DFT results

| crystal | symmetry | system | theory | remark | result |
|---|---|---|---|---|---|
| α-cristobalite SiO2(101) with 2.4 OSiMe3 and 2.4 OH per nm² | - | etch step (*O)Si(CH3)3 + HF(g) + HF(g) → *OH + HF(g) + SiF(CH3)3(g) (HF breaking the last Si-O back bond, with a second HF as the proton's relay), 1.63 nm² cell | r²SCAN+rVV10 | this method missed its lab check on barriers; a higher saddle may lie on the way | ΔE‡ relative to the adsorbed state 1.47 eV; transition-state energy relative to the separated reactants 0.08 eV; reverse barrier height referenced to the adsorbed products 1.38 eV |
| WSe2/MoSe2/WSe2 trilayer with AbA BcB AbA stacking (bottom to top) | - | anion positions in capital letters, lowest plane first, strained to remove the lattice mismatch | DFT (LDA) | not checked against measurements | vertical distance between the adjacent surface atomic planes of layers 1 and 2, counted from the bottom 3.056 angstrom; vertical distance between the adjacent surface atomic planes of layers 2 and 3, counted from the bottom 3.056 angstrom |
| WSi2 | I4/mmm | C11b structure, in uniaxial strain normal to (100), lateral lattice held | DFT-r2SCAN | not checked against measurements; approximate; only a few wavevectors were tested | Cauchy stress at the first lattice instability (soft-phonon type) 43.3 GPa; relative elongation ΔL/L0 at the first loss of stability 15.3 % |
| amorphous InGaZnO4 quenched at 270 K/ps | - | O atom (bonded to 1 Ga and 3 Zn; 3.17 Å from the defect) at an O vacancy (charge 0; the missing O was bonded to 1 In and 2 Zn; nearest metals Zn at 1.7 Å, Zn at 1.7 Å, In at 2.5 Å, Ga at 3.6 Å and Zn at 3.6 Å) | DFT-r2SCAN | not checked against measurements; a learned potential made the glass; with the core hole its sign may differ | O 1s binding energy shift in the initial-state approximation, relative to the O mean in the pristine film 0.51 eV; initial-state O 1s core-level binding energy shift relative to the same atom in the defect-free structure 0.19 eV |
| W2C | P-31m | Mo migration by the vacancy mechanism, on W's site, paired with a vacancy of W | RPBE on r²SCAN geometries | the same calculation in r2SCAN missed its lab check | Q at fixed vacancy concentration 2.72 eV |
| gas-phase dissociation BH(NEtMe)⁻ → BH⁻ + NEtMe | - | - | ωB97M-V//ωB97X-D3(BJ) | not checked against measurements; the ion is at best metastable | dissociation energy (T = 0 K) 4.37 eV |
| splitting of Si(OH)3–CH3 (a cluster mimicking low-k organosilica) at the Si–C bond by HF2⁻ under aqueous conditions | - | with 3 extra explicit water molecules and 1 M etchant, via an associative route | ωB97M-V/SMD//B3LYP-D4 | this method missed its lab check; B3LYP-D4 and ωB97M-V disagree, so the saddle may be misplaced | ΔG‡(25 °C, largest rise from reactants or any earlier minimum) 148.9 kJ/mol; base-10 logarithm of the per-bond Eyring rate in s⁻¹ at 25 °C and an etchant concentration of 1 mol L⁻¹ -13.3; log10 of the dilute-limit bimolecular TST rate constant per bond in M⁻¹ s⁻¹ at 25 °C -13.3 |
| breaking of the silicon-silicon bond in Si(OH)3-SiH3 (a molecular model of silicon) by NH3 under aqueous conditions | - | with 3 extra explicit water molecules and 1 M etchant, via an associative route | ωB97M-V/SMD//B3LYP-D4 | this method missed its lab check | product complex (PC) electronic energy relative to infinitely separated reactants -140.4 kJ/mol |
| zinc-blende BAs | - | gallium substitutional on boron (Ga_B), neutral, defect concentration 1 × 10²⁰ cm⁻³ | PBEsol (partly with r²SCAN force constants) + T-matrix and Boltzmann transport | the same calculation in r2SCAN missed its lab check | lattice thermal conductivity reduction at 300 K 86 %; defect contribution to the thermal resistivity at 300 K 4.9 m K/kW |
| Al atom occupying an Ti site in amorphous TiSi | - | mean of the per-site values | RPBE on r²SCAN geometries | not checked against measurements; a learned potential made the glass; some hops end in hardly any well; some hops differ from the host atom's; sites were chosen for an easy hop of the host's atom | ΔQ relative to Ti self-diffusion (ΔEm − Eb, vacancy mechanism, Eb > 0 for attraction) -0.55 eV |
| monoclinic HfO2(010) between W(110) electrodes | - | O atom (bonded to 4 Hf at 2.10 to 2.35 Å; 3.9 Å into the monoclinic HfO2(010) from the electrode's outer plane) in a stack | LAK ΔSCF on r²SCAN geometries | atoms' shifts narrowly missed their lab check; one small model of the interface; the shift's zero is unsure by a few tenths of an eV | O 1s CLS vs. mean BE in m-HfO2(010) at 3–5.5 Å from the metal 0.26 eV |
| cubic Ir | Fm-3m | suspended (111)-oriented film, 0.44 nm in thickness,, 2-layer slab at 300 K, current in the [1-21] direction | PBEsol on rescaled r²SCAN geometries | not checked against measurements | G_ball/W (ΔEF = -0.2 eV) 12.7 G₀/nm; G_ball/W (ΔEF = -0.1 eV) 12.2 G₀/nm; G_ball/W (ΔEF = +0.1 eV) 12.5 G₀/nm; G_ball/W (ΔEF = +0.2 eV) 11.7 G₀/nm |
| complex formation step C2H6O2 + [In(H2O)6]³⁺ ⇌ [In(C2H6O2)(H2O)5]³⁺ + H2O in aqueous medium | - | ligand, in any protonation state: ethylene glycol | LC-ωPBE-D3(BJ)/SMD//B3LYP-D4 with no outer waters | the same calculation in ωB97M-V/SMD missed its lab check; the method's mean absolute error on like measurements is 8.8 log units | base-10 logarithm of the binding constant K at 25 °C -0.6 |
| bare W(110) | - | reaction Hf(NMe2)4 → Hf(NMe2)3* + NMe2* (Hf(NMe2)4 = tetrakis(dimethylamido)hafnium) at a full inhibitor layer of acetic acid (bound by AcOH → C2H3O2* + ½ H2; 7.4 per nm²), less one molecule per cell,, 1.48 nm² cell | optB88-vdW//r²SCAN+rVV10 | not checked against measurements; from a constrained structure, not a true saddle; the inhibitors move aside, over an unknown barrier | transition-state energy relative to the separated reactants 3.40 eV; ΔE‡ (from the adsorbed state) 4.10 eV; change in transition-state energy due to the inhibitor (inhibited − uninhibited, most favorable site on each) 6.36 eV |
| bare TiN(100) | - | reaction acetone → C3H6O* (in which its C bonds to the surface's N), 1.16 nm² cell, gas at 10 Pa | transition-state theory on r²SCAN+rVV10 | this method missed its lab check on sticking probabilities; the product can fall back, so it assumes a further step that takes 1 s; with estimated vibrations | log10 of the net rate per site in s⁻¹ at 150 °C, ignoring competing reactions -4.2; log10 of the net rate per site in s⁻¹ at 250 °C, ignoring competing reactions -5.4; log10 of the net rate per site in s⁻¹ at 350 °C, ignoring competing reactions -6.7; log10 of the net rate per site in s⁻¹ at 450 °C, ignoring competing reactions -7.6 |
| [InF5(H2O)]2- in aqueous media | - | octahedral structure, 2S + 1 = 1 | B3LYP-D4/C-PCM with no outer waters | - | internuclear distance between the most positively charged H and the O bonded to it 0.972 angstrom; ZPVE 82.3 kJ/mol; coordination number of In 6 |
| amorphous MoO3 with 4.1 OH per nm² (a model of molybdenum's native oxide), carrying the product of O-H* + MoO2Cl2 → O-MoO2Cl* + HCl | - | H2 adsorbed, 1.46 nm² of surface per supercell | HSE06-D3(BJ)//r²SCAN+rVV10 | not checked against measurements; one patch of a glass that a learned potential made; the precursor's own reaction is doubtful | energy of molecular adsorption, with negative values meaning bound -0.04 eV |
| formation of the CH3⁺/C2F5⁻ ion pair in electron collisions with free CF3CF2CH3 molecules | - | parent molecule: 1,1,1,2,2-pentafluoropropane | B2GP-PLYP-D3(BJ)//ωB97X-D3(BJ) | not checked against measurements | 0 K thermochemical threshold energy 12.11 eV |
| a-Ga-Zn-O (cation ratio Ga:Zn = 2:1) | - | O atom (bonded to 2 Ga and 1 Zn; 3.07 Å from the defect) at interstitial H (charge -1; as H on metal; nearest metals Ga at 1.6 Å, Ga at 1.9 Å, Ga at 2.6 Å, Zn at 2.7 Å and Zn at 3.2 Å) | HSE06 on r²SCAN geometries | such values missed their lab check; a learned potential made the glass; usually not the lowest form at this charge | electric quadrupole coupling constant C_Q of the O-17 nucleus 5.62 MHz |
| Ru(0001) (clean surface) | - | reaction [C2H2N3]H* + Hf(NMe2)4 → [C2H2N3]Hf(NMe2)3* + HNMe2 (Hf(NMe2)4 = tetrakis(dimethylamido)hafnium) at a full inhibitor layer of 1,2,4-triazole (bound by triazole → C2H3N3*; 3.8 per nm²), less one molecule per cell,, 1.57 nm² of surface per supercell | rev-vdW-DF2//r²SCAN+rVV10 | not checked against measurements; the top may be a constrained point on the way into the layer | transition-state energy relative to the separated reactants -0.60 eV |
| bare amorphous Al2O3 | - | reaction AlCl3(PMe3)2* + 3 H* (on O) → Al vacancy holding 3 H + AlCl3(PMe3)2(g) at a top Al atom (originally bonded to 3 O), 1.11 nm² cell | HSE06-D3(BJ)//r²SCAN+rVV10 | not checked against measurements; a state may be metastable; one patch of a glass that a learned potential made | etch product desorption energy 1.87 eV |
| the gas-phase dissociative electron attachment e⁻ + WOF4(AsH3) → WF4(AsH3)⁻ (as loosely held pieces) + O | - | - | ωB97M-V//ωB97X-D3(BJ) | not checked against measurements; far from the other functionals | 0 K thermochemical threshold energy 5.02 eV |
| trigonal niobium nitride (Nb2N) | P-31m | hydrogen interstitial defect (H_i), lowest-energy site, H referenced to gas-phase H2 | r²SCAN+rVV10 on rescaled r²SCAN geometries | not checked against measurements | solution energy E_sol excluding zero-point energy -0.11 eV; ΔE_sol (with r2SCAN ZPE correction) -0.10 eV |
| CH2CHCH adsorbed at the Ni-terminated (100) face of δ-Ni2Si, with axes b < a < c | - | - | r²SCAN+rVV10//rev-vdW-DF2 | the same calculation in rev-vdW-DF2 missed its lab check | ΔE_form (ref. CH4(g) and H2(g)) 3.05 eV |
| CH2CCHCCH2* → CH2CCHCCH* + H* on Ni/Si-terminated NiSi(111) | - | - | harmonic transition-state theory on RPBE//rev-vdW-DF2 | the surface itself rearranges | base-10 logarithm of the forward reaction rate constant in s⁻¹ at 200 °C -0.7; base-10 logarithm of the forward reaction rate constant in s⁻¹ at 300 °C 1.7; base-10 logarithm of the forward reaction rate constant in s⁻¹ at 400 °C 3.4; base-10 logarithm of the per-site reverse rate constant in s⁻¹ at 300 °C and unit coverages -1.2 |
| an extra Co atom in amorphous CaMgSi2O6 | - | mean over cells' lowest sites | HSE06 on r²SCAN geometries | not checked against measurements; a learned potential made the glass | triple donor level (3+/2+) above Ev 0.88 eV; double donor level (2+/+) above Ev 3.98 eV; donor level (+/0) above Ev 4.29 eV; acceptor level (0/−) above Ev 4.93 eV |
| phosphorus substituted for aluminum at the coincidence interface of Al3Sc(111) and oxygen-terminated alpha-quartz SiO2(0001) | - | substituting for Al 0.8 Å from the interface plane, one solute atom per 0.87 nm², matched at 3:4 surface cells, rotated by 30°, SiO2 strained by 1.7% and 1.7% | DFT-r2SCAN | not checked against measurements; an idealized interface, with no sites tried inside the SiO2; the partner has distorted; a lower structure may exist | segregation energy from substitutional solution in the Al3Sc bulk (negative when the solute is bound) -1.86 eV |
| gas-phase DEA reaction Ti(O)H2 + e⁻ → Ti(O)H⁻ + H | - | - | CCSD(T)//ωB97X-D3(BJ) | not checked against measurements; some of this molecule's thresholds have a large triples correction | 0 K thermochemical threshold energy 1.66 eV |
| wurtzite AlN doped with 16.7% Gd on the cation sites | - | no applied stress, one SQS realization with cell contents Al40Gd8N48 | DFT-r2SCAN | the same calculation in HSE06 missed its lab check; 4f levels left out | calculated VBM–CBM gap (counting any defect levels) 3.74 eV |
| amorphous 3:1:2 indium-gallium-zinc oxide | - | In atom (bonded to 5 O; 3.84 Å from the defect) at interstitial H (charge -1; as a hydroxyl; nearest metals In at 2.6 Å, In at 2.6 Å, Ga at 2.7 Å, Zn at 2.8 Å and In at 3.1 Å) | LAK on r²SCAN geometries | such values missed their lab check, which had only other elements; a learned potential made the glass; it may ionize in a larger cell; metals trap two of the electrons, and in HSE06 such forms are almost never as stable as charge +1 | ¹¹⁵In quadrupole coupling C_Q (eQV_zz/h) 114 MHz |
| CH2C(O)CC(CH)O* + O* → CH2C(O)CC(C)O* + OH* step on the (110) surface of Mo | - | - | r²SCAN+rVV10//rev-vdW-DF2 | the same calculation in rev-vdW-DF2 missed its lab check | ETS − EIS, with the reactants adsorbed separately as the initial state 1.40 eV |
| O vacancy near the amorphous Al2O3/β-Ga2O3(-201) interface | - | 1.1 Å into the amorphous Al2O3 from interface 1, total charge 0, reaction: the O vacancy + H2 → 2 H on its cations | r²SCAN + transition-state theory with a kT/h prefactor | one path at one site in one model; not checked against measurements | log10 kf (kf in s⁻¹, ZPE-corrected) at 125 °C 8.9; log10 kf (kf in s⁻¹, ZPE-corrected) at 400 °C 10.8; log10(k_rev/s⁻¹) with zero-point energy correction at 125 °C -19.8; log10(k_rev/s⁻¹) with zero-point energy correction at 400 °C -6.2 |